Crystal	Space group	Case	Theory	Magnetic moment per atom [μ_B/atom]
Mn2STe	R-3m, no. 166	-	PBEsol	0.00
rhombohedral iron trifluoride	R-3c, no. 167	+3% biaxial (0001) strain at constant perpendicular cell length	r2SCAN	0.00
hexagonal praseodymium sesquioxide	-	-3% [1-100] uniaxial strain	PBE	0.80
rutile VO2	P42/mnm	-	r2SCAN	0.33